tetragonal ordered Mg0.5Zn0.5Pd (space group No. 139), V_Mg^{×}, 32-atom cell, from the pure elements / PET-OMAD-S (machine-learned potential) / E_form 2.12 eV
hexagonal intermetallic MgYTl (10-10) surface (space group No. 189), 12.9 Å film / vdW-DF-C09 / DOS within ~0.2 eV of EF 0.645 states/eV per atom
hexagonal magnesium copper phosphide MgCuP (10-10) surface (space group No. 189), 10.9 Å film / DFT-HSE06 (remark: doubtful) / calculated energy gap 0.33 eV
orthorhombic MoSTe (space group No. 59), 2D sheet, 1 layer / HSE06+D3 / calculated Eg (direct) 1.772 eV
tetragonal intermetallic LaGaAl3 (space group No. 107), La_Al^{×} (4-fold site), 45-atom cell / DFT-PBEsol / DOS within ~0.4 eV of EF 0.475 states/eV per atom
Sr2Au2Ge3 (space group Cmcm) / DFT-r2SCAN / cell length a 4.645 Å / b-axis lattice constant 19.43 Å / c-axis lattice parameter 7.142 Å / density ρ 8.112 g cm⁻³ / nearest-neighbor distance averaged over all atoms 2.772 Å / minimum interatomic distance 2.454 Å
monoclinic intermetallic Au4Sn2Bi3 (100) surface (space group No. 12), 11.8 Å film / DFT-r2SCAN / nearest-neighbor distance averaged over all atoms 2.880 Å / vertical distance between the film's topmost and bottommost nuclei 10.16 Å / minimum interatomic distance 2.775 Å
A15 niobium-three-tin, Pt_Nb, 1 in 24 / DFT-PBEsol / DOS within ~0.4 eV of EF 0.961 states/eV per atom
rhombohedral ordered In0.2Al0.8P0.8As0.2 (11-20) surface (space group No. 160), 5.9 Å film / HLE16 / calculated energy gap 1.17 eV
wurtzite InP (space group P63mc), Sb substituting for In, 1 in 24 / evGW0@r2SCAN / calculated HOMO-LUMO gap 0.612 eV
tetragonal intermetallic CuGaAl (101) surface (space group No. 129), 9.9 Å film / DFT-PBEsol / surface energy per unit area 1.28 J/m^2
trigonal barium silicide (space group No. 164), C_i^{×}, 27-atom cell, Si-rich / r2SCAN+D4 (remark: doubtful: it includes the strain energy of another functional's geometry) / E_form 2.26 eV